| crystal | space group | case | functional | remark | result | experiment |
|---|---|---|---|---|---|---|
| Pb2AlNbO6 | Pmm2 | - | PBEsol | - | bulk modulus 158 GPa | - |
| tetragonal InZnTiHf | P4mm | - | HSE06 | - | formation energy -0.1 eV per atom | - |
| monoclinic SnThK2Se2S2 | P2/m | - | HSE06 | doubtful: it includes the strain energy of another functional's geometry | energy of mixing from K2ThSnSe4 and K2ThSnS4 in the P2/m structure 20.99 meV/atom | - |
| orthorhombic Mo2ZrCN2 | Imm2 | - | r2SCAN+rVV10 | - | formation energy -0.7 eV per atom | - |
| tetragonal Pb2MgS2Se | I4/mmm | - | SCAN | - | calculated band gap 1.3 eV | - |
| Ta5Mo | P4/mmm | - | EAM (force field) | - | elastic constant C44 88.30 GPa; Poisson's ratio (Hill average) 0.339; longitudinal speed of sound in a polycrystal 4.332 km/s; transverse speed of sound in a polycrystal 2.140 km/s; elastic Debye temperature 275.1 K | - |
| cubic Zr4C3O | Pm-3m | - | HSE06 | - | formation energy -1.5 eV per atom | - |
| BeCd3TeS3 | R3m | - | PBEsol+D3 | - | volume 23 Å³ per atom | - |
| Hf2GaP | Cmcm | - | r2SCAN+SOC | doubtful: it includes the strain energy of another functional's geometry | formation energy -1.0 eV per atom | - |
| rhombohedral LuRb3Cl6 | R-3 | - | HSE06 | - | density 3.004 g/cm³; mean distance to the nearest neighbour 2.810 Å; lattice constant a 8.095 Å; lattice constant c 18.82 Å; mean distance from the Lu site to its 6 nearest neighbours 2.602 Å | - |
| rhombohedral AlB4P3As2 | R3m | - | SG4 | - | shear modulus (Hill average) 82.75 GPa; Young's modulus (Hill average) 204.8 GPa; elastic constant C11 249.4 GPa; elastic constant C12 46.03 GPa; elastic constant C13 67.64 GPa; elastic constant C33 322.4 GPa | - |
| W3Ge | Pm-3n | - | r2SCAN | - | formation energy 0.2 eV per atom | - |
| tetragonal CO2 | P42/mnm | at 6 GPa | rVV10 | doubtful: two programs disagree under rVV10 | calculated smallest direct gap 6.928 eV | - |
| stannite Cu2ZnGeSe4 | I-42m | - | HSE06 | - | calculated band gap 0.8 eV | Cu2ZnGeSe4 (tetragonal): band gap = 1.63 eV |
| trigonal GaAl2Pt9 | P-3m1 | - | r2SCAN | - | volume 15 Å³ per atom | - |
| trigonal In6P3AsSb2 | P3m1 | -1.5% uniaxial strain along [1-100] | PBEsol | - | lowest optical phonon at the zone centre (negative if imaginary) 24.01 cm⁻¹ | - |
| orthorhombic PdCo4 | Immm | - | r2SCAN | without LO-TO splitting | highest zone-center phonon 250 cm⁻¹ | - |
| tetragonal CoAgCuBr4 | I-4 | +3% uniaxial strain along [110] | PBEsol+DMFT | - | largest lasting moment of a d shell in the paramagnet 2.901 μB; largest instantaneous moment of a d shell 2.921 μB | - |
| tetragonal LaSb2O4Br | P4/mmm | - | vdW-DF-cx | - | formation energy -2.2 eV per atom | - |
| triclinic WMo3Se12 | P-1 | - | HSE06 | - | density of states within about 0.4 eV of the Fermi level 0.290 states/eV per atom | - |
| InGaNAs | P3m1 | - | PBEsol | - | lowest optical phonon at the zone centre (negative if imaginary) 31.10 cm⁻¹ | - |
| hexagonal FeInO3 | - | at 6 GPa | LDA | not the ground state | density of states within about 0.2 eV of the Fermi level 0.690 states/eV per atom; spin polarisation near the Fermi level -77.17 %; largest spin moment on one atom 2.369 μB | - |
| Zn3CdC4N8 | R-3m | - | AM05 | doubtful: it includes the strain energy of another functional's geometry | formation energy 0.0 eV per atom | - |
| tetragonal AuPd2Sc3 | P4/mmm | - | r2SCAN | - | resistivity times mean free path, ρλ (along c) 9.528 10⁻¹⁶ Ω m² | - |
| rhombohedral Cd4MgSSe4 | R3m | - | r2SCAN | - | calculated smallest direct gap 1.322 eV | - |
| trigonal YKSe2 | P-3m1 | - | M06 | - | calculated band gap 3.7 eV | - |
| tetragonal InTi2Si | P4/mmm | - | PET-OMat-S (machine-learned potential) | - | elastic constant C11 189.0 GPa; elastic constant C12 66.91 GPa; elastic constant C13 70.71 GPa; elastic constant C33 195.3 GPa; elastic constant C44 57.50 GPa | - |
| delafossite CoPtO2 | - | at 15 GPa | r2SCAN | - | density of states within about 0.2 eV of the Fermi level 0.123 states/eV per atom | - |
| In4S2TeSe3 | P1 | - | r2SCAN | - | density 4.855 g/cm³; mean distance to the nearest neighbour 2.516 Å; lattice constant a 7.109 Å; lattice constant b 7.191 Å; lattice constant c 7.224 Å; mean distance from Te to its 3 nearest neighbours 2.811 Å | - |
| rhombohedral Cd2Ir3Zr2 | R-3m | +2.4% uniaxial strain along [1-100], other dimensions held | r2SCAN | - | density of states within about 0.2 eV of the Fermi level 0.480 states/eV per atom; energy relative to the unstrained cell 7.862 meV/atom; uniaxial stress, positive in tension 5.381 GPa | - |
| monoclinic Nb2LuLaO8 | Cm | - | r2SCAN | - | volume 13 Å³ per atom | - |
| orthorhombic AuCs2As | Cmcm | - | rev-vdW-DF2 | - | calculated band gap 0.8 eV | - |